Calculations on RbY₂TlSe₄ (P-6m2) with r²SCAN yield a hole mass (harmonic mean over directions) of 0.752 m_e. Calculations on Pd₂HfGe₂ (I4/mmm) with HSE12s yield a volume of 16.7 Å³/atom. Calculations on Sc2Pt2Ni2ZnIn (P-4m2) with HSE06 yield a formation energy of -0.79 eV/atom. With MVS, we obtain for Hg₅Se₂Te₃ (I-4m2) an electron effective mass of 0.06 m_e. Calculations on Ti₆WO₁₂ (R-3) with PBEsol yield a lowest optical phonon at the zone centre (negative if imaginary) of 98.07 cm⁻¹. With r²SCAN, we obtain for ScSeF (P4/nmm) a density of 5.190 g/cm³, a mean distance to the nearest neighbour of 2.478 Å, a lattice constant a of 3.645 Å, a lattice constant c of 6.885 Å and a mean distance from the Sc site to its 4 nearest neighbours of 2.332 Å. With MACE-MPA-0 (machine-learned potential), we obtain for Hf₄SnC₂Se (P-6m2) a bulk modulus of 165 GPa. Calculations on Si₂Se₃S (C2) with PBEsol yield a volume of 24.5 Å³/atom. Calculations on BaCuZn₃ (I4mm) with r²SCAN (remark: doubtful: the differences between the cells may be largely numerical noise or rounding) yield a resistivity times mean free path, ρλ (mean over directions) of 12.60 10⁻¹⁶ Ω m². Calculations on CaCu₄In (F-43m) with PBEsol+D3(BJ) yield a density of states within about 0.2 eV of the Fermi level of 0.460 states/eV per atom. Calculations on MgCd4O5 (I4/m) (+2% biaxial strain in the (100) plane) with HSE06 yield a lowest optical phonon at the zone centre (negative if imaginary) of -102.4 cm⁻¹. With rSCAN, we obtain for TiZn₂Si (P4/mmm) a density of states within about 0.2 eV of the Fermi level of 0.278 states/eV per atom and a mean Fermi velocity of 6.606 10⁵ m/s. Calculations on CdTi₅ (P-6m2) (at a pressure of 10 GPa) with PBEsol yield a lowest optical phonon at the zone centre (negative if imaginary) of 46.50 cm⁻¹. Calculations on LiHgBr₃ (C2/m) (-1% equibiaxial strain in (001)) with CHGNet 0.3.0+D3(BJ) (machine-learned potential) yield a lowest optical phonon at the zone centre (negative if imaginary) of 15.75 cm⁻¹. Calculations on ZrGeO4 (Cmmm) with SG4 yield a static dielectric constant of 24.7. Calculations on In₄P₃Sb (Amm2) (-0.75% equibiaxial strain in (100)) with PET-MAD-S 1.6 (machine-learned potential) yield a volume of 27.6 Å³/atom.